Computed values

compound, symmetry, case, functional, remark, ionization energy [eV]
(112̄0)-oriented rhombohedral LuNaSe₂ surface, R3̄m, 8.0 Å thick film, hybrid DFT (HSE06), -, 5.57
(112̄0)-oriented rhombohedral TiMgN₂ surface, R3̄m, 4.5 Å thick film, DFT (r2SCAN), -, 3.95
(1 0 0)-oriented tetragonal ordered Mg₀.₂Hg₀.₈S₀.₂Te₀.₈ surface, I4̄m2, 6.8 Å thick film, DFT (r2SCAN), -, 5.25
(1 1 0)-oriented tetragonal Cd₂OS surface, I4̄2d, 5.8 Å thick film, DFT-PBEsol, -, 5.73
(0 0 1)-oriented orthorhombic VIn₂O₅ surface, Cmcm, 10.3 Å thick film, DFT (r2SCAN), -, 5.14
CoC4N2H4Cl2, Cmmm, "sheet, 3 layers", hybrid DFT (HSE06), -, 6.48
(112̄0)-oriented trigonal MnTlAsI₆ surface, P312, 7.3 Å thick film, DFT (r2SCAN), -, 6.11
Al₂SbBi, -, "(110) slab, approx. thickness 9 Å, As instead of the outermost Bi", DFT (LDA), -, 5.04
(112̄0)-oriented rhombohedral CsBr₃ surface, R3̄m, 16.0 Å thick film, WC, -, 6.19
(0 1 0)-oriented orthorhombic ordered PbS₀.₄Se₀.₆ surface, Immm, 12.1 Å thick film, hybrid DFT (HSE06), -, 4.76
(0 0 1)-oriented monoclinic AgBaI₃ surface, C2/m, 5.1 Å thick film, DFT (r2SCAN), -, 6.12
(0 1 0)-oriented triclinic Cu₂BaSb₂Se₆ surface, P1̄, 6.8 Å thick film, HISS, -, 6.06
(0 1 0)-oriented monoclinic AuScBaS₃ surface, P2₁/m, 7.8 Å thick film, hybrid DFT (HSE06), -, 5.85
CsMnVCl6, P312, "(11-20) surface, 12.6 Å film", hybrid DFT (HSE06), -, 7.40
(112̄0)-oriented rhombohedral LaRbS₂ surface, R3̄m, 6.4 Å thick film, DFT (r2SCAN), -, 4.15
In3AlAs4, P3m1, "(11-20) surface, 8.4 Å film", hybrid DFT (HSE06), -, 5.60
(0 1 0)-oriented monoclinic LiP surface, P2₁/c, 4.9 Å thick film, DFT (LDA), -, 4.38
(0 0 1)-oriented orthorhombic SrBa₂S₃ surface, Immm, 13.2 Å thick film, HSEsol+SOC, -, 4.34
K2CuCoH6, -, "(11-20) film, about 11 Å thick (on the ordered crystal's own axes)", MS1, -, 2.93
SnCsS₃, -, "(110) slab, approx. thickness 7 Å, Se instead of the outermost S", DFT (r2SCAN), -, 5.27
monoclinic Pt₃V₂S₃Se₇, Cm, "nanosheet, 1 monolayer", rVV10, doubtful, 5.18
Pd₂PtTe₃Se₃, -, nanosheet, DFT-PBEsol, doubtful, 4.73
(1 1 0)-oriented zinc-blende BAs surface, -, 16.9 Å thick film, DFT (LDA), -, 5.32
CdI2, P-3m1, "sheet, 4 layers", HISS+SOC, -, 6.95